DFT results

HSE06 run on N on O's site near the interface of amorphous HfO2 on amorphous In3GaZn2O8, 0.5 Å into the amorphous In3GaZn2O8 from interface 1 (remark: one site in one model; shallow levels aren't counted; includes a wider rearrangement of the stack; a more oxidized form may be more stable) finished: stable charge with the Fermi level at the VBM of amorphous In3GaZn2O8 = 5 e, stable charge with the Fermi level at the CBM of amorphous In3GaZn2O8 = -1 e